| compound | space group | functional | result |
|---|---|---|---|
| calcium actinium zirconium oxide CaAc$_{2}$ZrO$_{6}$ | P2$_{1}$/c | r²SCAN | nearest neighbours (Zr–O) 2.10 Å; nearest neighbours (Ca–O) 2.32 Å; nearest neighbours (Ac–O) 2.48 Å |
| strontium cerium hafnium nitride Sr$_{3}$Ce$_{2}$HfN$_{6}$ | C2/m | r²SCAN | electron density of states mass 1.4 m_e; effective density of conduction states at 300 K 4.2e+19 per cm³; distance to the next conduction band 0.12 eV; hole mass 1.6 m_e; hole density of states mass 3.5 m_e; effective density of valence states at 300 K 1.6e+20 per cm³ |
| Gd$_{2}$(CN$_{2}$)NI | Cmmm | r²SCAN | elastic constant (C11) 127 GPa; elastic constant (C12) 53.7 GPa; elastic constant (C13) 48.4 GPa; elastic constant (C22) 200 GPa; elastic constant (C23) 54.7 GPa; elastic constant (C33) 144 GPa |
| calcium rhodium platinum arsenide Ca$_{2}$RhPt$_{3}$As$_{4}$ | P-4m2 | r²SCAN | absorption of a small sphere in water (400 to 700 nm) 23 μm²/μm³; absorption of a small sphere in water (700 to 1350 nm) 5.7 μm²/μm³ |